crystal; system; functional; newly formed O–H bond distance in the product state [angstrom]
SiO2(101) surface in the α-cristobalite phase with a silanol number of 4.9 OH/nm² (single silanols); etch step (*O)SiF2(CH3) + HF(g) → *OH + SiF3(CH3)(g) (HF breaking the last Si-O back bond), 1.63 nm² cell; r²SCAN+rVV10; 0.97